Within r2SCAN+rVV10, Ba2In2Bi2Sb (C2/m) is found to have an interband part of Im ε(ω) at a photon energy of 0.5 eV of 37, an interband part of Im ε(ω) at a photon energy of 0.75 eV of 21, an interband part of Im ε(ω) at a photon energy of 1 eV of 11, an interband part of Im ε(ω) at a photon energy of 1.25 eV of 14, an interband part of Im ε(ω) at a photon energy of 1.5 eV of 14 and an interband part of Im ε(ω) at a photon energy of 2 eV of 12.